TiN(111), with a full layer of O in the places of the next N, and H on one O in three, reaction O-[C6H11]* + Ru(EtCp)2 → O-Ru(EtCp)* + [C6H11]EtCp (Ru(EtCp)2 = bis(ethylcyclopentadienyl)ruthenium) at a full inhibitor layer of 3-hexyne (bound by hexyne + H* → C6H11*; 3.1 per nm²), 1.62 nm² cell by r2SCAN+rVV10 (remark: not checked against measurements; from a constrained structure, not a true saddle; other bonds change too) => transition-state level, with the zero of energy at the separated reactants 6.26 eV, ΔE‡ (from the adsorbed state) 6.90 eV
bare Cu(111) surface, (cyclopentadienyl)trimethoxohafnium adsorbed on a full inhibitor layer of aniline (bound by aniline → C6H6N* + ½ H2; 5.4 per nm²), 1.48 nm² supercell by r2SCAN+rVV10 (remark: not checked against measurements) => energy change on adsorption of the intact molecule (negative if bound) -0.53 eV
bare Mo(110) surface, reaction [C5H7O2]* + Ru(tmm)(CO)3 → [C5H7O2]Ru(tmm)(CO)2* + CO (Ru(tmm)(CO)3 = tricarbonyl(trimethylenemethane)ruthenium) at a full inhibitor layer of acetylacetone (enol) (bound by Hacac → C5H7O2* + ½ H2; 3.3 per nm²), less one molecule per cell,, 10 Pa gas pressure, 1.54 nm² cell by transition-state theory on r2SCAN+rVV10 (remark: not checked against measurements; from a constrained structure, not a true saddle; the constraint may raise the top; with estimated vibrations) => decadic logarithm of the rate coefficient in s⁻¹ for reaction out of the adsorbed state at 250 °C 1.5
amorphous HfO2 with 6.7×10¹⁴ OH/cm², reaction [C2H5O]* + Hf(NEtMe)4 → NEtMe* + [C2H5O]Hf(NEtMe)3 (Hf(NEtMe)4 = tetrakis(ethylmethylamido)hafnium) at a full inhibitor layer of ethanol (bound by EtOH + OH* → C2H5O* + H2O; 5.9 per nm²), 10 Pa gas pressure, 1.19 nm² cell by transition-state theory on HSE06-D3(BJ)//r2SCAN+rVV10 (remark: not checked against measurements; from a constrained structure, not a true saddle; one patch of a glass that a learned potential made; with estimated vibrations) => log10 k_r (reverse reaction, k_r in s⁻¹) at 250 °C -10.6, log10 of the reactive sticking probability at 250 °C -32.1
bare W(110) surface, reaction [C2H5O]* + MoF6 → F* + [C2H5O]MoF5* at a full inhibitor layer of ethanol (bound by EtOH → C2H5O* + ½ H2; 6.7 per nm²), less one molecule per cell,, 10 Pa gas pressure, 1.48 nm² cell by transition-state theory on rev-vdW-DF2//r2SCAN+rVV10 (remark: not checked against measurements; each molecule is taken to wait as the bound ion; from a constrained structure, not a true saddle; other bonds change too; the reference layer relaxed to a lower form; the top is only an upper limit; the top may be a constrained point on the way into the layer; with estimated vibrations) => log10 k_r (reverse reaction, k_r in s⁻¹) at 400 °C -0.7, log10 of the reactive sticking probability at 400 °C -1.2
amorphous SiO2 surface with 4.1 OH per nm², after Ru(cymene)(chd) adsorption via H transfer from O-H* to chd, giving O-Ru(cymene)(chd·H)*, reaction Ru(cymene)(chd·H)* + H2 → Ru(chd·H)(H2)* + cymene (with further changes of bonds), 1.45 nm² supercell by optB88-vdW//r2SCAN+rVV10 (remark: not checked against measurements; one patch of a glass that a learned potential made; other bonds change too; the precursor's own reaction is doubtful; the slab has a lower form) => ΔE_rxn (separated reactants → adsorbed products) 0.64 eV, overall energy change of reaction from isolated reactants to isolated products 1.87 eV, gaseous product desorption energy 1.23 eV
bare cubic TaN(100), distorted, reaction MoO2(acac)2 → C10H13MoO6* + H* (by C-H scission, on the surface's metal atoms; MoO2(acac)2 = bis(acetylacetonato)dioxomolybdenum), 1.54 nm² supercell by r2SCAN+rVV10 (remark: this method missed its lab check on barriers; crowded by its periodic images; its electronic state is in doubt; other bonds change too; the ideal slab's distortion is peculiar to this cell) => largest step barrier relative to a minimum on the path 0.75 eV
bare Ru(0001) surface, reaction Hf(NMe2)4 → C8H23HfN4* + H* (by C-H scission; Hf(NMe2)4 = tetrakis(dimethylamido)hafnium) at a full inhibitor layer of 1-octanethiol (bound by OctSH → C8H17S* + ½ H2; 5.7 per nm²), 10 Pa gas pressure, 1.57 nm² cell by transition-state theory on r2SCAN+rVV10 (remark: not checked against measurements; a structure isn't fully relaxed; from a constrained structure, not a true saddle; the inhibitors move aside, over an unknown barrier; with estimated vibrations) => Arrhenius activation energy for reaction from the adsorbed state (250 °C) 5.16 eV, log10 A (s⁻¹), reaction from the adsorbed state, 250 °C 8.6, decadic logarithm of the rate coefficient in s⁻¹ for reaction out of the adsorbed state at 250 °C -41.1, log10 of the reactive sticking probability at 250 °C -56.5
β-Si3N4(0001) with 6.0 OH and 6.0 NH per nm², carrying the product of O-H* + RuCpEt(CO)2 → O-Ru(C5H5)(CO)2* + C2H6, H2 adsorbed, 10 Pa gas pressure, 1.50 nm² cell by transition-state theory on r2SCAN+rVV10 (remark: not checked against measurements; the slab has a lower form) => log10 of the equilibrium site occupancy (fraction of sites) by the intact molecule at 250 °C, neglecting reactions -7.8